DFT results

According to PET-OMat-S (machine-learned potential), La5YAu4In2 (I4mm) has a cell volume per atom of 27.7 Å³ per atom. At the DFT-PBEsol level, Ti<sub>2</sub>NbSi<sub>2</sub> (P4/mbm, #127) (under uniaxial strain of +1.5% in the [110] direction) shows a lowest optical phonon frequency at Γ (imaginary shown as negative) of 119.0 1/cm.